{"formula": "Mg3O5Ru", "sg": "No. 9", "xc": "DFT-r2SCAN", "density [g/cm³]": 4.60, "cohesive energy [eV/atom]": 5.13}
{"formula": "NbCrPt5", "sg": "P6/mmm", "xc": "DFT-r2SCAN", "density [g/cm³]": 16.45, "energy above competing phases [meV/atom]": 297, "cohesive energy [eV/atom]": 5.77, "states at Fermi level [per eV per atom]": 0.50}
{"formula": "Ca2PtGeP4", "sg": "P-1", "xc": "DFT-r2SCAN", "density [g/cm³]": 4.73, "energy above competing phases [meV/atom]": 112, "cohesive energy [eV/atom]": 4.25}
{"formula": "Cu5Zr3", "sg": "No. 123", "xc": "DFT-r2SCAN", "density [g/cm³]": 7.78, "energy above competing phases [meV/atom]": 61, "cohesive energy [eV/atom]": 4.69, "states at Fermi level [per eV per atom]": 0.40}
{"formula": "Cu2MnO8P2", "sg": "No. 1", "xc": "r2SCAN+U", "density [g/cm³]": 4.28, "energy above competing phases [meV/atom]": 25}
{"formula": "Al2O5Ti3", "sg": "No. 11", "xc": "r2SCAN+U", "density [g/cm³]": 4.47, "energy above competing phases [meV/atom]": 64}
{"formula": "BaInNb2N5", "sg": "Pna21", "xc": "DFT-r2SCAN", "density [g/cm³]": 5.34, "energy above competing phases [meV/atom]": 74, "cohesive energy [eV/atom]": 5.46}
{"formula": "C2CuLaO6", "sg": "No. 4", "case": "spin-paired calculation", "xc": "r2SCAN+rVV10", "density [g/cm³]": 4.28, "cohesive energy [eV/atom]": 6.07}